compound & symmetry & system & method & remark & result \\
\hline
Ge-H bond cleavage in GeH(SiH$_3$)(OH)-H (SiGe cluster model) by aqueous HF & - & 3 extra explicit H2O, [etchant] = 1 M, associative pathway & ωB97M-V/SMD//B3LYP-D4 & this method missed its lab check; the change with temperature is unreliable; ωB97M-V's barriers for Ge and SiGe are far above those from measured etch rates & free energy of activation ΔG$_{act}$ (80 °C, max. rise from reactants or any prior minimum) 137.9 kJ/mol; log10 of the per-bond transition state theory rate in s⁻¹ at 80 °C in 1 M etchant -7.5 \\
Bi2Te3-type indium sesquitelluride & R-3m & geometry optimized at the r²SCAN level & r²SCAN + spin-orbit coupling + Boltzmann transport with a constant relaxation time & the same calculation in r2SCAN missed its lab check on Hall coefficients for a constant mean free path; without dispersion, so weakly bound layers or chains may lie too far apart; so anisotropic that a polycrystal's value can lie far from the mean & ordinary Hall effect (OHE) coefficient in a weak a-axis magnetic field at 295 K (negative for electrons) -44.7 ×10⁻¹⁰ m³/C; low-field ordinary Hall coeff. (295 K, B ∥ c, n-type negative) -50.9 ×10⁻¹⁰ m³/C; ordinary ⟨R$_H$⟩ (295 K, B → 0, orientation average) -46.7 ×10⁻¹⁰ m³/C \\
CH$_3$C(C)CH* fragmentation step giving CH$_3$CC* + CH* on a NiAl(110) slab with an Al/Ni mixed termination & - & - & RPBE//rev-vdW-DF2 & not checked against measurements & reaction energy at infinite separation of the adsorbed species 0.20 eV \\
gas-phase dissociative electron attachment e⁻ + V(OMe) → V⁻ + OCH3 & - & - & r²SCAN-D4//ωB97X-D3(BJ) & not checked against measurements & minimum energy thermochemically required for the reaction at 0 K 3.46 eV \\
a-HfO$_2$ with a surface OH coverage of 6.7 per nm² & - & methoxo(methyl)bis(methylcyclopentadienyl)hafnium adsorbed on a full inhibitor layer of (dimethylamino)trimethylsilane (bound by SiMe3(NMe2) + H* → SiC3H9* + C2H7N; 2.5 per nm²), lateral cell area: 1.19 nm² & transition-state theory on r²SCAN+rVV10 & not checked against measurements; one patch of a glass that a learned potential made; with estimated vibrations & Arrhenius activation energy E$_a$,des for desorption of the intact molecule, T = 250 °C 0.71 eV; log10 of the prefactor of molecular desorption in s⁻¹ at 250 °C 18.8; base-10 logarithm of the rate constant for desorption of the intact molecule in s⁻¹ at 150 °C 10.3; base-10 logarithm of the rate constant for desorption of the intact molecule in s⁻¹ at 250 °C 11.9; base-10 logarithm of the rate constant for desorption of the intact molecule in s⁻¹ at 350 °C 13.0 \\
gaseous isopropanol (iPrOH) & - & C atom (bonded to 3 H and C; one of 2 alike), isolated gas-phase molecule & PBEsol ΔSCF on r²SCAN+rVV10 geometries & - & C 1s photoelectron peak position on a vacuum-referenced binding-energy scale calibrated with one experimental line 290.59 eV; C 1s CLS relative to C coordinated to 4 H in an isolated CH$_4$ molecule -0.25 eV \\
α-aluminium oxide & R-3c & Ga on the Al site, charge +1, spin 1/2, about C1 symmetry, nucleus: Al with 6 O at 1.84 to 1.96 Å, 1.93 Å from the atom with the most spin & DFT-HSE06 & the isotropic part lacks core polarization & a$_{iso}$(²⁷Al) -13.1 MHz; axial hyperfine coupling constant b of ²⁷Al with A∥ = a + 2b 0.82 MHz \\
O vacancy close to the interface between SiO$_2$ and the underlying Si$_3$N$_4$ & - & 1.4 Å deep in the a-SiO$_2$ layer measured from interface 2, bonded to 2 Si & DFT-HSE06 & one site in one model; a metastable level; this method missed its lab check & E − E$_V$ of amorphous Si$_3$N$_4$ for the vertical +2 → +1 transition 2.89 eV; lattice relaxation energy following the vertical +2 → +1 transition 2.19 eV; E − E$_V$ of amorphous Si$_3$N$_4$ for the vertical +1 → +2 transition -0.40 eV; lattice relaxation energy following the vertical +1 → +2 transition 1.09 eV; total mass-weighted displacement, +2/+1 3.0 amu^½ Å \\